## amorphous In-Ga-Zn oxide (In:Ga:Zn = 2:1:2), H atom (neighbours Zn at 1.69 Å (which has 2 O), In at 1.82 Å (4 O); nearest O at 2.58 and 2.73 Å) at an O vacancy with one H 2.2 Å away (charge -1; as H on metal; the missing O was bonded to 2 In and 1 Zn; the metals nearest to the vacant site are Zn at 1.7 Å, In at 2.0 Å, In at 2.4 Å, Zn at 2.9 Å and Ga at 3.5 Å)
HSE06 on r2SCAN geometries results
remark: such values missed their lab check, which had only other elements; a learned potential made the glass; metals trap two of the electrons, and in HSE06 such forms are almost never as stable as charge +1
nuclear quadrupole coupling constant C_Q of ²H: 0.064 MHz
EFG asymmetry parameter η: 0.43

## amorphous In-Ga-Zn oxide (In:Ga:Zn = 3:1:1), H atom (of a hydroxyl; nearest O at 0.978 and 2.08 Å; its O has In at 2.12 Å (which has 6 O), In at 2.25 Å (5 O), In at 2.61 Å (6 O); H at 1.77 Å) at an O vacancy holding two H (charge +2; as one H on metal and a hydroxyl; the missing O was bonded to 1 In and 2 Ga; nearest metals Ga at 1.9 Å, Ga at 2.2 Å, In at 2.8 Å, In at 3.4 Å and In at 3.5 Å)
DFT-r2SCAN results
remark: such values missed their lab check, which had only other elements; a learned potential made the glass
nuclear quadrupole coupling constant C_Q of ²H: 0.259 MHz
EFG asymmetry parameter η: 0.01

## InGaZnO₄ in the amorphous phase, H atom (neighbours Ga at 1.69 Å (which has 4 O), In at 1.98 Å (4 O); nearest O at 2.40 and 2.48 Å) at an O vacancy holding one H (charge -1; as H on metal; the missing O was bonded to 1 In, 1 Ga and 1 Zn; nearest metals Ga at 1.7 Å, Zn at 1.7 Å, In at 2.4 Å, Ga at 2.6 Å and In at 2.9 Å)
DFT-r2SCAN results
remark: such values missed their lab check, which had only other elements; a learned potential made the glass; it may ionize in a larger cell; metals trap two of the electrons, and in HSE06 such forms are almost never as stable as charge +1
nuclear quadrupole coupling constant C_Q of ²H: 0.072 MHz
EFG asymmetry parameter η: 0.17

## amorphous InGaZnO_x (In/Ga/Zn molar ratio 4/1/1), H atom (of a hydroxyl; nearest O at 0.973 and 2.21 Å; its O has Zn at 2.06 Å (which has 4 O), Zn at 2.15 Å (4 O), In at 2.25 Å (6 O)) at interstitial H (charge +1; as a hydroxyl; nearest metals Zn at 2.4 Å, Zn at 2.5 Å, In at 2.6 Å, Ga at 2.6 Å and Ga at 2.8 Å)
DFT-r2SCAN results
remark: such values missed their lab check, which had only other elements; a learned potential made the glass
nuclear quadrupole coupling constant C_Q of ²H: 0.279 MHz
EFG asymmetry parameter η: 0.02

## amorphous InGaZnO_x (In/Ga/Zn molar ratio 2/3/1), H atom (of a hydroxyl; nearest O at 0.982 and 1.80 Å; its O has Ga at 1.91 Å (which has 4 O), In at 2.25 Å (5 O), Zn at 2.45 Å (5 O)) at interstitial H (charge +1; as a hydroxyl; nearest metals Ga at 2.5 Å, In at 2.7 Å, In at 2.9 Å, Zn at 3.1 Å and Ga at 3.1 Å)
LAK on r2SCAN geometries results
remark: such values missed their lab check, which had only other elements; a learned potential made the glass
nuclear quadrupole coupling constant C_Q of ²H: 0.236 MHz
EFG asymmetry parameter η: 0.07

## amorphous In-Ga oxide (In:Ga = 3:1), H atom (of a hydroxyl; nearest O at 1.015 and 1.54 Å; its O has Ga at 1.95 Å (which has 3 O), In at 2.16 Å (5 O)) at interstitial H (charge -1; as a hydroxyl; nearest metals Ga at 2.3 Å, In at 2.4 Å, Ga at 2.6 Å, In at 2.6 Å and In at 3.4 Å)
HSE06 on r2SCAN geometries results
remark: such values missed their lab check, which had only other elements; a learned potential made the glass; it may ionize in a larger cell; metals trap two of the electrons, and in HSE06 such forms are almost never as stable as charge +1
nuclear quadrupole coupling constant C_Q of ²H: 0.157 MHz
EFG asymmetry parameter η: 0.15

## amorphous Ga-Zn oxide (Ga:Zn = 2:1), H atom (neighbours Ga at 1.57 Å (which has 4 O); nearest O at 2.52 and 2.59 Å) at interstitial H (charge -1; as H on metal; nearest metals Ga at 1.6 Å, Ga at 2.5 Å, Ga at 2.9 Å, Ga at 3.0 Å and Ga at 3.2 Å)
LAK on r2SCAN geometries results
remark: such values missed their lab check, which had only other elements; a learned potential made the glass; usually not the lowest form at this charge
nuclear quadrupole coupling constant C_Q of ²H: 0.071 MHz
EFG asymmetry parameter η: 0.16

## amorphous In-Ga oxide (In:Ga = 2:1), H atom (neighbours In at 1.89 Å (which has 5 O), In at 2.29 Å (5 O); nearest O at 2.45 and 2.60 Å) at interstitial H (charge -1; as H on metal; nearest metals In at 1.9 Å, In at 2.3 Å, Ga at 3.0 Å, Ga at 3.1 Å and In at 3.2 Å)
DFT-r2SCAN results
remark: such values missed their lab check, which had only other elements; a learned potential made the glass; usually not the lowest form at this charge
nuclear quadrupole coupling constant C_Q of ²H: 0.044 MHz
EFG asymmetry parameter η: 0.11

## gallium zinc oxide (amorphous, 1 Ga per 1 Zn), H atom (neighbours Zn at 1.62 Å (which has 3 O), Zn at 1.69 Å (3 O); nearest O at 2.52 and 2.60 Å) at interstitial H (charge -1; as H on metal; nearest metals Zn at 1.6 Å, Zn at 1.7 Å, Ga at 3.2 Å, Ga at 3.2 Å and Ga at 3.5 Å)
HSE06 on r2SCAN geometries results
remark: such values missed their lab check, which had only other elements; a learned potential made the glass; usually not the lowest form at this charge; includes a lasting rearrangement of the glass
nuclear quadrupole coupling constant C_Q of ²H: 0.090 MHz
EFG asymmetry parameter η: 0.14

## indium zinc oxide (amorphous, 5 In per 1 Zn), H atom (of a hydroxyl; nearest O at 0.992 and 1.75 Å; its O has Zn at 2.04 Å (which has 5 O), In at 2.23 Å (5 O), In at 2.36 Å (6 O)) at interstitial H (charge +1; as a hydroxyl; nearest metals Zn at 2.4 Å, In at 2.6 Å, Zn at 2.7 Å, In at 2.7 Å and In at 2.8 Å)
LAK on r2SCAN geometries results
remark: such values missed their lab check, which had only other elements; a learned potential made the glass
nuclear quadrupole coupling constant C_Q of ²H: 0.209 MHz
EFG asymmetry parameter η: 0.04

## amorphous In-Zn oxide (In:Zn = 1:3), H atom (neighbours Zn at 1.59 Å (which has 2 O), Zn at 1.89 Å (4 O); nearest O at 2.38 and 2.69 Å) at an O vacancy holding two H (charge 0; as two H on metals; the missing O was bonded to 4 Zn; nearest metals Zn at 1.7 Å, Zn at 2.0 Å, Zn at 2.5 Å, Zn at 3.1 Å and Zn at 3.4 Å)
DFT-r2SCAN results
remark: such values missed their lab check, which had only other elements; a learned potential made the glass; includes a lasting rearrangement of the glass
nuclear quadrupole coupling constant C_Q of ²H: 0.068 MHz
EFG asymmetry parameter η: 0.20

## amorphous InGaZnO_x (In/Ga/Zn molar ratio 5/1/3), H atom (of a hydroxyl; nearest O at 1.023 and 1.54 Å; its O has In at 2.24 Å (which has 5 O), In at 2.25 Å (6 O), In at 2.26 Å (5 O)) at an O vacancy holding two H (charge +2; as one H on metal and a hydroxyl; the missing O was bonded to 2 In and 2 Zn; nearest metals In at 1.9 Å, Zn at 2.1 Å, Zn at 2.2 Å, In at 2.6 Å and Zn at 3.7 Å)
DFT-r2SCAN results
remark: such values missed their lab check, which had only other elements; a learned potential made the glass
nuclear quadrupole coupling constant C_Q of ²H: 0.144 MHz
EFG asymmetry parameter η: 0.03